First-principles data

With DFT (PBEsol), we obtain for LaLuO8V2 (I-4m2, no. 119) (-2.4% biaxial strain in the (100) plane) a calculated bandgap of 2.89 eV.